crystal & space group & functional & elastic-constant Debye temperature T$_{D}$ [K] \\
\hline
MgIn2S4 & I-4 & PBEsol & 234.3 \\